Computed values

Calculations on NbTiGe (space group #139) (with the lattice vectors of HfTiGe) with SevenNet-l3i5 (machine-learned potential) (remark: without LO-TO splitting) yield a maximum zone-center phonon frequency (no LO-TO splitting) of 259 cm-1.
Calculations on hcp Ru (space group P63/mmc) with r2SCAN meta-GGA (remark: without LO-TO splitting) yield a maximum zone-center phonon frequency (no LO-TO splitting) of 258 cm-1.
Calculations on Ag₇Sn (space group #225) (+1.5% isotropic strain within the (111) plane) with SevenNet-0 (machine-learned potential) (remark: without LO-TO splitting) yield a maximum zone-center phonon frequency (no LO-TO splitting) of 151 cm-1.
With HSE06 hybrid DFT, we obtain for ordered ZnS₀.₇₅Te₀.₂₅ (space group #160) (uniaxial [0001] strain of -3%) (remark: without LO-TO splitting) a maximum zone-center phonon frequency (no LO-TO splitting) of 345 cm-1.
Calculations on Cd₂MnS₃ (space group #186) (+3% isotropic strain within the (11-20) plane) with r2SCAN meta-GGA (remark: not the ground state; without LO-TO splitting) yield a maximum zone-center phonon frequency (no LO-TO splitting) of 312 cm-1.
Calculations on Cd3ZnS3Te (space group Pm) with DFT (PBEsol) (remark: without LO-TO splitting) yield a maximum zone-center phonon frequency (no LO-TO splitting) of 302 cm-1.
With r2SCAN meta-GGA, we obtain for Ga₂AlN₃ (space group #156) (uniaxial [0001] strain of -1.5%) (remark: without LO-TO splitting) a maximum zone-center phonon frequency (no LO-TO splitting) of 785 cm-1.
With DFT (PBEsol), we obtain for ordered CdS₀.₇₅Se₀.₂₅ (space group #139) (remark: without LO-TO splitting) a maximum zone-center phonon frequency (no LO-TO splitting) of 246 cm-1.
With DFT (PBEsol), we obtain for Cu₃Ni₃Sn₂ (space group #69) (+1.5% isotropic strain within the (100) plane) (remark: without LO-TO splitting) a maximum zone-center phonon frequency (no LO-TO splitting) of 250 cm-1.
With r2SCAN meta-GGA, we obtain for Ca3Zn3BiP2H3 (space group R3) (remark: without LO-TO splitting) a maximum zone-center phonon frequency (no LO-TO splitting) of 1332 cm-1.
With r2SCAN meta-GGA, we obtain for B₂Al₂N₃As (space group #35) (remark: without LO-TO splitting) a maximum zone-center phonon frequency (no LO-TO splitting) of 893 cm-1.
With PET-MAD-S 1.6+D3(BJ) (machine-learned potential), we obtain for CaAlAsO (space group #186) (remark: without LO-TO splitting) a maximum zone-center phonon frequency (no LO-TO splitting) of 808 cm-1.